First-principles data

- isolated Co adatom on Al(111) with 25% Ru in the top layer: r2SCAN+rVV10 (remark: a lower site may have been missed; functionals disagree on its spin; the added element's arrangement is assumed) nearest-neighbour distance to Al at the saddle point for the most facile hop 2.32 Å, perpendicular height at the transition state for the most favourable hop, referenced to the clean surface's highest atom 1.59 Å, abs(m<sub>s</sub>) of the adatom from Hirshfeld partitioning, saddle point of the lowest-barrier hop 1.95 μ_B